Simulation summary

VGe2 on ZnSe(001) | r2SCAN with HSE06 band edges (remark: this method failed its lab check) | electron injection barrier 1.22 eV | hole injection barrier 1.07 eV
tetragonal Co2B(110)/monoclinic LuTaO4(11-1) interface | r2SCAN+rVV10 with HSE06 band edges (remark: this method failed a lab check: a barrier's change between two metals on one substrate) | electron injection barrier 1.86 eV | hole injection barrier 3.85 eV
AgMg(110)/MgF2(101) | r2SCAN+rVV10 with HSE06 band edges | electron injection barrier 2.35 eV
film of Er3Si5 on AlGaAs2(001) | r2SCAN with HSE06 band edges (remark: this method failed a lab check: a barrier's change between two contacts on one III–V crystal; this method failed a lab check: a barrier's change between two nitrides or other such compounds on Si or Ge; 4f levels left out) | electron injection barrier 0.41 eV | hole injection barrier 1.33 eV
film of Ni2In3 on ZnO(000-1) | r2SCAN with HSE06 band edges (remark: this method failed its lab check) | electron injection barrier 0.46 eV | hole injection barrier 2.03 eV
Mo3Os on Ge(110) | r2SCAN with HSE06 band edges (remark: this method failed its lab check) | electron injection barrier 0.62 eV | hole injection barrier 0.03 eV
I4/mmm VNi3(112) on R-3m ScAlCO(10-11) | r2SCAN+rVV10 with HSE06 band edges (remark: this method failed a lab check: a barrier's change between two metals on one substrate) | electron injection barrier 0.64 eV | hole injection barrier 0.52 eV
WC-type MoP(10-10)/tetragonal TeO2(110) interface | r2SCAN+rVV10 with HSE06 band edges (remark: this method failed a lab check: a barrier's change between two metals on one substrate) | electron injection barrier 2.54 eV | hole injection barrier 1.58 eV
I4/m Nb4N5(100) on P-3m1 SrZn2P2(0001) | r2SCAN+rVV10 with HSE06 band edges (remark: this method failed a lab check: a barrier's change between two metals on one substrate) | electron injection barrier 0.53 eV | hole injection barrier 0.91 eV
film of TiCu on SiGe(001) | r2SCAN with HSE06 band edges (remark: this method failed its lab check) | electron injection barrier 0.53 eV | hole injection barrier 0.50 eV
film of Ni2B on H-terminated diamond(111) | r2SCAN with HSE06 band edges (remark: this method failed its lab check) | electron injection barrier 4.34 eV | hole injection barrier 0.95 eV
NbB2 on CdZnTe2(001) | r2SCAN with HSE06 band edges (remark: this method failed a lab check: a barrier's change between two contacts on one III–V crystal; this method failed a lab check: a barrier's change between two nitrides or other such compounds on Si or Ge) | electron injection barrier 0.76 eV | hole injection barrier 0.72 eV
film of RhSi on Si(111), with C segregation | r2SCAN with HSE06 band edges (remark: this method failed its lab check) | electron injection barrier 0.70 eV | hole injection barrier 0.42 eV
tetragonal MnGa(001)/half-Heusler TaRuSb(100) interface | r2SCAN+rVV10 with HSE06 band edges (remark: this method failed a lab check: a barrier's change between two metals on one substrate) | electron injection barrier 0.65 eV | hole injection barrier 0.59 eV
Ir2Si on Si(111), with segregated S | r2SCAN with HSE06 band edges (remark: this method failed its lab check) | electron injection barrier 0.64 eV | hole injection barrier 0.48 eV
Ba on AlGaN2(000-1) | r2SCAN with HSE06 band edges (remark: this method failed its lab check) | electron injection barrier 2.35 eV | hole injection barrier 1.84 eV
orthorhombic HfSi(110)/cubic MnSe(100) interface | r2SCAN+rVV10 with HSE06 band edges (remark: this method failed a lab check: a barrier's change between two metals on one substrate) | electron injection barrier 0.99 eV | hole injection barrier 1.21 eV
Fm-3m Al(110) on Pn-3m Ag2O(110) | r2SCAN+rVV10 with HSE06 band edges (remark: this method failed a lab check: a barrier's change between two metals on one substrate) | electron injection barrier -0.06 eV | hole injection barrier 1.10 eV
film of Nb3Sb on c-BN(001) | r2SCAN with HSE06 band edges (remark: this method failed its lab check) | electron injection barrier 3.29 eV | hole injection barrier 2.49 eV
film of NbPt2 on Ge(111) | r2SCAN with HSE06 band edges (remark: this method failed its lab check) | electron injection barrier 0.74 eV | hole injection barrier -0.08 eV
amorphous Al2Hf2O7/ML WS2 heterojunction | r2SCAN with hybrid band edges (remark: a learned potential made the glass; this method failed its lab check) | conduction band discontinuity (Al2Hf2O7 relative to WS2) 1.974 eV | valence band discontinuity (hole barrier) 2.578 eV
Ir(001)/LaAlO3(10−14) | r2SCAN+rVV10 with HSE06 band edges | electron injection barrier 2.27 eV
Nb6C5 on 4H-SiC(000-1) | r2SCAN with HSE06 band edges (remark: this method failed its lab check) | electron injection barrier 0.61 eV | hole injection barrier 2.52 eV
film of Mg2La on 6H-SiC(0001) | r2SCAN with HSE06 band edges (remark: this method failed its lab check) | electron injection barrier 1.47 eV | hole injection barrier 1.44 eV
R-3m PtCoO2(0001) on P42/mnm SnO2(101) | r2SCAN+rVV10 with HSE06 band edges (remark: this method failed a lab check: a barrier's change between two metals on one substrate) | electron injection barrier 1.25 eV | hole injection barrier 1.60 eV
P63/mmc Mg(10-11) on Fm-3m NiO(100) | r2SCAN+rVV10 with HSE06 band edges (remark: this method failed a lab check: a barrier's change between two metals on one substrate) | electron injection barrier 2.36 eV | hole injection barrier 2.27 eV
film of Ta2C on AlGaN2(000-1) | r2SCAN with HSE06 band edges (remark: this method failed its lab check) | electron injection barrier 1.57 eV | hole injection barrier 2.61 eV
ML α-In2Se3 (octahedral In down)/Zr(0001) | r2SCAN+rVV10 with HSE06 band edges (remark: the sheet didn't stay whole; this method failed a lab check: a barrier's change between two contacts, against spectra) | electron injection barrier 0.651 eV | hole injection barrier 0.887 eV
amorphous Ti0.9Nb0.1O2.05/GaN heterojunction | r2SCAN with hybrid band edges (remark: a learned potential made the glass; this method failed a lab check: barrier for electrons) | conduction band discontinuity (Ti0.9Nb0.1O2.05 relative to GaN) 0.612 eV
film of Ni4B3 on 4H-SiC(0001) | r2SCAN with HSE06 band edges (remark: this method failed its lab check) | electron injection barrier 1.54 eV | hole injection barrier 1.60 eV
film of V2Ga5 on Si(111) | r2SCAN with HSE06 band edges (remark: this method failed its lab check) | electron injection barrier 0.54 eV | hole injection barrier 0.58 eV
film of Zr2Ag on Ge(001) | r2SCAN with HSE06 band edges (remark: this method failed its lab check) | electron injection barrier 0.47 eV | hole injection barrier 0.18 eV